Relaxed structures from a DFT study of S on Ge's site at the 90° Shockley partial in Ge (Fd-3m)

They can include metastable forms and reference structures, such as a clean host or a free molecule. Learned potentials proposed many of the starting structures, and made any amorphous part.

The defect in the dipole's cell (Ge575S), relaxed in r2SCAN:
576
Lattice="19.6782 -19.7375 0.0104 21.9969 19.7375 -0.0297 0 0 16.0607" pbc="T T T"
Ge 20.505 -16.852 0.016
Ge 22.786 -16.015 0.013
Ge 15.736 -13.564 0.015
Ge 22.695 -13.557 0.011
Ge 18.054 -12.736 0.016
Ge 24.973 -12.691 0.007
Ge 11.013 -10.298 0.019
Ge 18.021 -10.269 0.013
Ge 24.946 -10.249 0.005
Ge 20.343 -9.45 0.01
Ge 20.373 -6.988 0.011
Ge 27.267 -6.992 -0.003
Ge 15.732 -6.159 0.005
Ge 22.698 -6.164 0.007
Ge 29.575 -6.191 0.018
Ge 8.616 -6.142 0.008
Ge 15.833 -3.69 0.004
Ge 22.804 -3.703 0.007
Ge 29.609 -3.746 0.028
Ge 3.829 -2.873 0.017
Ge 18.205 -2.881 0.004
Ge 25.135 -2.879 -0.001
Ge 18.521 -0.429 0.009
Ge 1.128 0.419 0.029
Ge 20.855 0.414 -0.009
Ge 35.528 2.82 0.007
Ge 7.672 2.92 -0.007
Ge 21.154 2.865 0.001
Ge 14.356 3.018 0.014
Ge 30.625 3.581 0.045
Ge 23.502 3.696 0
Ge 37.828 3.708 -0.003
Ge 16.659 3.761 0.001
Ge 30.654 6.084 0.017
Ge 16.719 6.197 0.004
Ge 23.615 6.157 0.003
Ge 33.001 6.934 -0.007
Ge 19.024 7.003 -0.002
Ge 25.955 6.972 0.002
Ge 25.99 9.441 0
Ge 12.16 9.457 -0.016
Ge 19.049 9.451 -0.004
Ge 14.461 10.254 0.02
Ge 21.349 10.283 -0.017
Ge 28.322 10.261 0.009
Ge 21.32 12.739 -0.015
Ge 28.295 12.739 -0.006
Ge 16.722 13.507 -0.019
Ge 23.622 13.569 -0.012
Ge 23.524 16.03 -0.016
Ge 18.896 16.834 -0.018
Ge 3.494 -0.41 0.079
Ge 7.95 0.452 0.068
Ge 14.434 12.686 0.055
Ge 31.92 -2.985 0.155
Ge 13.924 0.64 0.273
Ge 32.481 -0.644 0.685
Ge 11.604 0.649 1.301
Ge 34.792 -0.631 1.724
Ge 11.041 3.002 1.838
Ge 12.199 -6.082 1.944
Ge 12.234 -3.578 1.872
Ge 24.34 0.404 1.939
Ge 8.716 7.069 1.936
Ge 17.047 -16.852 2.022
Ge 19.341 -16.013 2.025
Ge 19.235 -13.556 2.02
Ge 26.124 -13.524 1.999
Ge 14.506 -12.794 2.022
Ge 21.537 -12.73 2.017
Ge 14.506 -10.298 2.013
Ge 21.502 -10.274 2.014
Ge 28.375 -10.247 1.981
Ge 16.843 -9.463 2.024
Ge 30.689 -9.494 2
Ge 9.842 -9.437 2.027
Ge 23.805 -9.439 2.015
Ge 30.683 -7.076 2.008
Ge 16.875 -6.983 2.024
Ge 23.833 -6.988 2.014
Ge 9.847 -6.927 2.011
Ge 19.22 -6.171 2.02
Ge 26.142 -6.17 2.007
Ge 5.034 -3.685 2.03
Ge 19.327 -3.704 2.022
Ge 26.235 -3.717 2.008
Ge 35.222 -3.02 2.008
Ge 21.675 -2.877 2.012
Ge 28.547 -2.912 2.045
Ge 7.356 -2.824 2.04
Ge 14.678 -2.817 1.989
Ge 28.805 -0.451 1.963
Ge 21.968 -0.423 1.991
Ge 17.491 0.421 2.038
Ge 39.367 0.422 1.985
Ge 4.265 2.889 2.013
Ge 17.718 2.878 2.013
Ge 24.661 2.856 1.994
Ge 34.176 3.532 2.004
Ge 27.055 3.642 1.99
Ge 20.041 3.701 2.009
Ge 6.509 3.771 1.978
Ge 13.27 3.897 1.995
Ge 27.134 6.124 1.996
Ge 34.163 6.053 1.996
Ge 20.147 6.158 2.004
Ge 13.297 6.303 2.008
Ge 29.495 6.92 2.039
Ge 15.607 7.034 2.011
Ge 22.466 6.991 2.005
Ge 29.512 9.425 2.013
Ge 15.612 9.461 2.023
Ge 22.504 9.453 2.002
Ge 17.905 10.281 2.004
Ge 24.824 10.282 2
Ge 17.866 12.724 2.004
Ge 24.8 12.749 1.997
Ge 20.152 13.556 1.996
Ge 27.119 13.583 2
Ge 20.052 16.008 1.989
Ge 22.329 16.851 1.989
Ge 22.016 19.314 2
Ge 32.971 -6.281 2.101
Ge 15.177 -0.386 2.083
Ge 4.67 0.438 2.084
Ge 31.718 2.758 2.116
Ge 32.956 -3.858 2.162
Ge 7.084 -0.353 2.193
Ge 31.099 0.353 2.42
Ge 11.74 -0.358 3.604
Ge 35.758 0.354 3.827
Ge 11.129 -2.765 3.907
Ge 38.172 -0.433 3.932
Ge 27.663 0.381 3.942
Ge 9.886 3.855 3.859
Ge 9.871 6.278 3.92
Ge 20.514 -16.848 4.031
Ge 22.792 -16.007 4.031
Ge 15.728 -13.584 4.024
Ge 22.691 -13.557 4.024
Ge 18.048 -12.75 4.026
Ge 24.978 -12.726 4.017
Ge 11.009 -10.305 4.029
Ge 18.023 -10.284 4.025
Ge 24.939 -10.283 4.017
Ge 20.344 -9.46 4.023
Ge 27.231 -9.466 3.998
Ge 13.337 -9.429 4.01
Ge 20.376 -6.999 4.022
Ge 27.234 -7.039 4.011
Ge 13.352 -6.924 3.986
Ge 29.544 -6.307 4.013
Ge 22.695 -6.167 4.02
Ge 8.685 -6.055 4.029
Ge 15.713 -6.131 4.029
Ge 29.57 -3.902 4.028
Ge 36.336 -3.77 4.042
Ge 22.8 -3.71 4.016
Ge 15.788 -3.649 4.035
Ge 8.67 -3.533 4.019
Ge 3.8 -2.882 4.026
Ge 18.183 -2.866 4.031
Ge 25.122 -2.885 4.011
Ge 3.476 -0.418 4.033
Ge 25.349 -0.428 3.988
Ge 1.149 0.428 4.008
Ge 20.873 0.412 4.034
Ge 28.166 2.811 4.037
Ge 35.491 2.825 3.982
Ge 14.291 2.906 3.978
Ge 21.166 2.867 4.011
Ge 7.621 3.018 4.012
Ge 16.604 3.708 4.015
Ge 23.515 3.694 4.003
Ge 37.812 3.685 3.992
Ge 16.696 6.161 4.016
Ge 23.627 6.161 4.001
Ge 33 6.923 4.014
Ge 19.005 6.981 4.006
Ge 25.97 6.978 4
Ge 12.159 7.072 4.012
Ge 19.037 9.432 4.008
Ge 12.151 9.491 4.019
Ge 26.008 9.457 3.997
Ge 14.465 10.245 4.038
Ge 21.336 10.274 4.014
Ge 28.345 10.295 4.012
Ge 21.309 12.73 4.005
Ge 28.342 12.793 4.001
Ge 16.719 13.524 4.022
Ge 23.609 13.56 3.998
Ge 23.504 16.017 3.994
Ge 18.901 16.852 3.995
Ge 18.5 -0.413 4.085
Ge 14.034 0.445 4.061
Ge 30.647 6.077 4.081
Ge 14.449 12.666 4.075
Ge 31.799 -3.006 4.184
Ge 30.611 3.572 4.15
Ge 8.05 0.63 4.296
Ge 31.237 -0.654 4.722
Ge 10.359 0.639 5.338
Ge 28.916 -0.647 5.751
Ge 39.349 0.411 5.94
Ge 10.92 2.98 5.867
Ge 17.02 -16.863 6.034
Ge 19.322 -16.027 6.038
Ge 19.224 -13.566 6.037
Ge 26.122 -13.509 6.039
Ge 14.553 -12.742 6.031
Ge 21.529 -12.741 6.034
Ge 14.526 -10.264 6.016
Ge 21.493 -10.285 6.033
Ge 28.384 -10.258 6.001
Ge 23.795 -9.457 6.024
Ge 30.684 -9.461 6.035
Ge 9.838 -9.444 6.038
Ge 16.86 -9.448 6.029
Ge 16.889 -6.979 6.025
Ge 23.815 -7.01 6.027
Ge 30.678 -7.04 6.045
Ge 9.845 -6.938 6.033
Ge 19.231 -6.169 6.028
Ge 26.121 -6.204 6.019
Ge 12.192 -6.09 6.01
Ge 26.181 -3.768 6.023
Ge 5.016 -3.704 6.022
Ge 19.34 -3.708 6.026
Ge 12.219 -3.587 5.982
Ge 28.484 -3.024 6.009
Ge 21.687 -2.876 6.026
Ge 35.169 -2.919 6.026
Ge 7.318 -2.819 6.015
Ge 34.893 -0.451 5.952
Ge 21.983 -0.424 6.036
Ge 24.315 0.421 6.018
Ge 4.271 2.903 6.027
Ge 17.701 2.869 6.025
Ge 24.635 2.877 6.025
Ge 13.23 3.74 5.995
Ge 20.034 3.69 6.016
Ge 27.01 3.684 6.023
Ge 34.316 3.663 6.027
Ge 6.52 3.795 6.041
Ge 34.231 6.14 6.017
Ge 13.264 6.186 6.003
Ge 20.139 6.151 6.01
Ge 27.115 6.153 6.018
Ge 8.732 7.047 5.955
Ge 15.571 6.986 6.024
Ge 22.462 6.975 6.007
Ge 15.591 9.426 6.042
Ge 22.514 9.436 6.009
Ge 29.498 9.45 6.031
Ge 17.895 10.25 6.014
Ge 24.828 10.275 6.004
Ge 17.87 12.69 6.015
Ge 24.796 12.74 5.999
Ge 20.147 13.557 6.007
Ge 27.113 13.568 6.006
Ge 20.058 16.02 6.006
Ge 22.339 16.857 6.003
Ge 22.037 19.322 5.979
Ge 32.977 -6.266 6.087
Ge 32.953 -3.845 6.143
Ge 14.631 -2.816 6.068
Ge 6.803 -0.381 6.125
Ge 4.501 0.436 6.064
Ge 17.318 0.425 6.095
Ge 31.993 2.798 6.139
Ge 29.468 6.961 6.055
Ge 14.892 -0.348 6.201
Ge 32.614 0.385 6.436
Ge 10.227 -0.389 7.616
Ge 10.849 -2.802 7.913
Ge 27.947 0.341 7.853
Ge 36.038 0.382 7.926
Ge 9.889 3.842 7.908
Ge 20.505 -16.851 8.046
Ge 22.787 -16.015 8.043
Ge 15.736 -13.564 8.045
Ge 22.695 -13.557 8.041
Ge 18.053 -12.735 8.046
Ge 24.974 -12.691 8.038
Ge 11.008 -10.298 8.048
Ge 18.021 -10.269 8.043
Ge 24.947 -10.249 8.035
Ge 13.345 -9.455 8.027
Ge 20.343 -9.45 8.04
Ge 27.249 -9.432 8.009
Ge 13.376 -6.966 8.002
Ge 20.374 -6.987 8.041
Ge 27.268 -6.992 8.027
Ge 15.73 -6.16 8.034
Ge 22.698 -6.164 8.037
Ge 29.575 -6.191 8.048
Ge 8.615 -6.142 8.038
Ge 36.322 -3.792 8.009
Ge 8.527 -3.665 8.024
Ge 15.83 -3.691 8.034
Ge 22.803 -3.702 8.037
Ge 3.831 -2.869 8.046
Ge 18.203 -2.881 8.034
Ge 25.136 -2.878 8.029
Ge 18.518 -0.429 8.04
Ge 25.519 -0.433 7.96
Ge 38.342 -0.432 7.985
Ge 20.853 0.415 8.021
Ge 28.213 2.809 7.987
Ge 35.526 2.821 8.036
Ge 7.672 2.921 8.023
Ge 21.149 2.868 8.03
Ge 14.354 3.017 8.044
Ge 23.494 3.702 8.038
Ge 37.828 3.707 8.027
Ge 16.657 3.758 8.031
Ge 30.653 6.085 8.045
Ge 16.713 6.195 8.033
Ge 23.617 6.166 8.015
Ge 9.864 6.264 7.964
Ge 33 6.934 8.022
Ge 12.163 7.037 8.006
Ge 19.022 6.993 8.018
Ge 25.96 6.968 8.033
Ge 19.029 9.439 8.036
Ge 25.981 9.437 8.013
Ge 12.156 9.457 8.014
Ge 14.455 10.255 8.049
Ge 21.307 10.314 7.962
Ge 28.314 10.266 8.045
Ge 28.291 12.743 8.022
Ge 21.324 12.763 8.025
Ge 16.716 13.511 8.009
Ge 23.63 13.577 8.006
Ge 23.524 16.037 8.012
Ge 18.892 16.84 8.011
Ge 29.609 -3.746 8.058
Ge 3.494 -0.406 8.108
Ge 1.127 0.42 8.059
Ge 7.95 0.454 8.097
Ge 30.624 3.582 8.072
Ge 14.43 12.687 8.086
Ge 31.92 -2.985 8.184
Ge 13.924 0.639 8.304
Ge 32.482 -0.643 8.714
Ge 11.603 0.649 9.331
Ge 34.792 -0.63 9.755
Ge 12.228 -3.581 9.901
Ge 11.041 3.001 9.868
Ge 26.124 -13.524 10.029
Ge 21.537 -12.73 10.047
Ge 14.502 -10.298 10.043
Ge 21.503 -10.273 10.044
Ge 28.376 -10.247 10.012
Ge 30.689 -9.494 10.031
Ge 23.806 -9.438 10.045
Ge 30.682 -7.076 10.039
Ge 23.833 -6.987 10.044
Ge 9.843 -6.929 10.042
Ge 26.143 -6.169 10.036
Ge 12.195 -6.085 9.975
Ge 26.235 -3.716 10.039
Ge 35.219 -3.019 10.039
Ge 21.674 -2.877 10.042
Ge 14.671 -2.821 10.019
Ge 28.806 -0.451 9.993
Ge 21.965 -0.422 10.022
Ge 24.338 0.404 9.969
Ge 39.367 0.422 10.016
Ge 4.265 2.89 10.044
Ge 17.711 2.867 10.042
Ge 24.659 2.858 10.026
Ge 34.174 3.531 10.034
Ge 27.055 3.638 10.021
Ge 20.034 3.689 10.042
Ge 6.51 3.772 10.009
Ge 13.271 3.896 10.025
Ge 20.122 6.147 10.033
Ge 27.138 6.119 10.026
Ge 34.161 6.053 10.026
Ge 13.296 6.301 10.038
Ge 22.449 6.908 10.043
Ge 15.606 7.032 10.042
Ge 8.716 7.069 9.966
Ge 29.506 9.424 10.046
S 22.491 9.468 10.037
Ge 17.891 10.287 10.032
Ge 24.904 10.329 10.037
Ge 17.858 12.73 10.033
Ge 24.8 12.779 10.026
Ge 20.141 13.568 10.023
Ge 27.129 13.589 10.032
Ge 20.05 16.019 10.019
Ge 22.33 16.853 10.019
Ge 22.017 19.316 10.03
Ge 17.047 -16.851 10.053
Ge 19.341 -16.012 10.055
Ge 19.235 -13.555 10.051
Ge 14.505 -12.795 10.052
Ge 16.84 -9.463 10.053
Ge 9.838 -9.438 10.057
Ge 16.874 -6.983 10.054
Ge 32.969 -6.28 10.132
Ge 19.219 -6.171 10.05
Ge 5.037 -3.677 10.059
Ge 19.325 -3.703 10.053
Ge 28.547 -2.912 10.075
Ge 7.36 -2.82 10.071
Ge 15.173 -0.394 10.113
Ge 4.671 0.439 10.115
Ge 17.483 0.414 10.069
Ge 31.714 2.76 10.147
Ge 29.497 6.919 10.071
Ge 15.602 9.459 10.053
Ge 32.954 -3.857 10.193
Ge 7.087 -0.349 10.223
Ge 31.1 0.353 10.449
Ge 11.739 -0.358 11.634
Ge 11.13 -2.766 11.938
Ge 35.757 0.353 11.859
Ge 9.887 3.855 11.89
Ge 24.978 -12.726 12.048
Ge 24.939 -10.283 12.047
Ge 27.231 -9.465 12.029
Ge 13.334 -9.429 12.042
Ge 27.233 -7.038 12.042
Ge 13.35 -6.925 12.016
Ge 29.543 -6.307 12.044
Ge 22.695 -6.166 12.05
Ge 22.799 -3.709 12.046
Ge 8.672 -3.532 12.05
Ge 25.121 -2.885 12.041
Ge 25.348 -0.428 12.018
Ge 38.172 -0.434 11.965
Ge 1.149 0.428 12.04
Ge 27.662 0.38 11.972
Ge 35.489 2.824 12.013
Ge 14.291 2.904 12.008
Ge 21.163 2.866 12.045
Ge 7.621 3.019 12.044
Ge 16.603 3.704 12.045
Ge 23.51 3.691 12.032
Ge 37.81 3.685 12.022
Ge 16.69 6.157 12.047
Ge 9.872 6.278 11.95
Ge 33 6.923 12.045
Ge 19.003 6.968 12.046
Ge 25.978 6.972 12.029
Ge 12.159 7.072 12.043
Ge 19.021 9.418 12.022
Ge 26.008 9.451 12.047
Ge 28.347 10.3 12.044
Ge 21.318 12.748 12.017
Ge 28.342 12.795 12.034
Ge 23.62 13.567 12.039
Ge 23.506 16.024 12.027
Ge 18.898 16.853 12.028
Ge 20.514 -16.847 12.062
Ge 22.792 -16.007 12.061
Ge 15.727 -13.583 12.054
Ge 22.691 -13.557 12.055
Ge 18.047 -12.749 12.056
Ge 11.006 -10.304 12.06
Ge 18.021 -10.283 12.054
Ge 20.342 -9.46 12.052
Ge 20.375 -6.998 12.052
Ge 8.687 -6.054 12.061
Ge 15.712 -6.132 12.06
Ge 29.569 -3.902 12.059
Ge 36.333 -3.769 12.073
Ge 15.786 -3.651 12.064
Ge 3.803 -2.879 12.058
Ge 18.181 -2.867 12.062
Ge 3.477 -0.416 12.064
Ge 18.497 -0.414 12.116
Ge 14.033 0.443 12.091
Ge 20.87 0.41 12.065
Ge 28.168 2.809 12.068
Ge 30.648 6.075 12.113
Ge 23.634 6.162 12.052
Ge 12.15 9.49 12.051
Ge 14.462 10.245 12.071
Ge 21.299 10.298 12.101
Ge 14.446 12.667 12.105
Ge 16.715 13.526 12.054
Ge 31.799 -3.005 12.215
Ge 30.611 3.571 12.184
Ge 8.052 0.632 12.328
Ge 31.237 -0.653 12.753
Ge 10.359 0.64 13.369
Ge 28.916 -0.646 13.782
Ge 10.921 2.981 13.898
Ge 14.526 -10.264 14.047
Ge 28.384 -10.257 14.032
Ge 26.12 -6.204 14.05
Ge 12.194 -6.09 14.041
Ge 12.22 -3.588 14.013
Ge 28.483 -3.024 14.04
Ge 7.32 -2.818 14.047
Ge 34.893 -0.452 13.985
Ge 24.316 0.418 14.048
Ge 39.349 0.411 13.972
Ge 13.232 3.74 14.025
Ge 34.231 6.139 14.048
Ge 13.265 6.186 14.034
Ge 8.732 7.048 13.986
Ge 22.519 9.432 14.044
Ge 17.901 10.247 14.046
Ge 24.831 10.274 14.049
Ge 17.872 12.689 14.04
Ge 24.797 12.74 14.042
Ge 20.151 13.551 14.039
Ge 27.115 13.568 14.041
Ge 20.06 16.016 14.034
Ge 22.34 16.856 14.037
Ge 22.037 19.322 14.011
Ge 17.019 -16.863 14.065
Ge 19.321 -16.027 14.068
Ge 19.223 -13.567 14.067
Ge 26.122 -13.508 14.07
Ge 14.553 -12.742 14.062
Ge 21.528 -12.741 14.064
Ge 21.491 -10.285 14.063
Ge 23.794 -9.457 14.054
Ge 30.684 -9.46 14.067
Ge 9.842 -9.444 14.072
Ge 16.859 -9.448 14.059
Ge 16.889 -6.979 14.055
Ge 23.814 -7.009 14.058
Ge 30.678 -7.04 14.076
Ge 9.846 -6.938 14.065
Ge 32.977 -6.266 14.119
Ge 19.23 -6.169 14.058
Ge 26.18 -3.768 14.053
Ge 5.018 -3.704 14.055
Ge 19.34 -3.709 14.056
Ge 21.686 -2.877 14.056
Ge 35.169 -2.92 14.059
Ge 14.632 -2.817 14.099
Ge 21.983 -0.426 14.066
Ge 4.501 0.436 14.096
Ge 17.318 0.424 14.126
Ge 4.27 2.903 14.058
Ge 17.701 2.868 14.057
Ge 24.64 2.871 14.053
Ge 20.035 3.689 14.05
Ge 27.012 3.682 14.053
Ge 34.316 3.663 14.06
Ge 6.52 3.795 14.072
Ge 20.14 6.15 14.052
Ge 27.117 6.152 14.056
Ge 15.572 6.986 14.057
Ge 22.465 6.971 14.052
Ge 29.47 6.96 14.087
Ge 15.594 9.425 14.07
Ge 29.504 9.447 14.061
Ge 32.953 -3.844 14.174
Ge 6.804 -0.38 14.155
Ge 14.891 -0.349 14.231
Ge 31.994 2.797 14.173
Ge 32.614 0.384 14.468
Ge 10.228 -0.389 15.646
Ge 10.852 -2.801 15.945
Ge 27.946 0.342 15.884
Ge 9.889 3.842 15.939
Ge 27.247 -9.432 16.039
Ge 13.378 -6.966 16.032
Ge 36.324 -3.796 16.04
Ge 25.52 -0.436 15.991
Ge 38.342 -0.435 16.016
Ge 36.04 0.382 15.957
Ge 28.213 2.809 16.019
Ge 9.864 6.264 15.994
Ge 12.163 7.037 16.036
Ge 13.348 -9.454 16.059
Ge 8.529 -3.665 16.055
